SCAN run on AlBP2, nanosheet (remark: doubtful: it includes the strain energy of another functional's geometry) finished: mixing energy relative to isostructural BP and AlP sheets = 221.3 meV per atom